When B on In's site next to interstitial H in zinc-blende InP (space group F-43m) (charge 0, spin 1/2, about C3v symmetry, nucleus: In with 4 P at 2.55 to 2.56 Å, 6.29 Å from the atom with the most spin, mean of 3 alike) is calculated with PBEsol on HSE06 geometries (remark: this charge is never the stable one), the Voronoi atomic spin population ρ is 0.007 electrons.